vdW-DF2 gives trigonal CaY2Te3 in P-3m1 (remark: doubtful: it includes the strain energy of another functional's geometry) a formation energy per atom of -1.38 eV/atom. BEEF-vdW gives hexagonal MoNiP in P-62m a formation energy per atom of -0.55 eV/atom. r²SCAN gives rhombohedral Mo2O3 in R-3c a formation energy per atom of -1.87 eV/atom. PBEsol+D3(BJ) predicts that orthorhombic KAlSTe in I212121 (remark: doubtful: it relaxed to a cell whose proportions differ from the given one's by over 8%) has a formation energy per atom of -1.04 eV/atom. r²SCAN predicts that LaYZn4Ga4 in Cmmm has a formation energy per atom of -0.51 eV/atom. PET-MAD-S 1.6 (machine-learned potential) predicts that tetragonal Cu8Sb in I4/mmm has a formation energy per atom of 0.07 eV/atom. r²SCAN predicts that cubic Ra2TlTaO6 in Fm-3m has a formation energy per atom of -2.61 eV/atom. HSE06 gives trigonal Al2SiGeO6 in P31m a formation energy per atom of -2.64 eV/atom. BEEF-vdW predicts that monoclinic Mo3Ti2S5Se5 in Cm (remark: doubtful: it includes the strain energy of another functional's geometry) has a formation energy per atom of -0.81 eV/atom. GAM predicts that monoclinic Ba2Zn2PAsO in Cm (remark: doubtful: it includes the strain energy of another functional's geometry) has a formation energy per atom of -0.86 eV/atom. PET-OMat-S (machine-learned potential) gives tetragonal Rh4Ni in I4/m a formation energy per atom of 0.02 eV/atom. r2SCAN+rVV10 gives CaGe3 in I4/mmm a formation energy per atom of -0.28 eV/atom. LDA gives monoclinic Sr4Mg4GaSn3 in Pm (remark: doubtful: it includes the strain energy of another functional's geometry) a formation energy per atom of -0.55 eV/atom. PET-OMat-S (machine-learned potential) predicts that Sc2GeN in P63/mmc has a formation energy per atom of -1.33 eV/atom. PBEsol predicts that monoclinic Rb2CaBr4 in C2/m has a formation energy per atom of -2.02 eV/atom. PBEsol gives Cu3AgHg2Sn2S4Se4 in P1 a formation energy per atom of -0.26 eV/atom.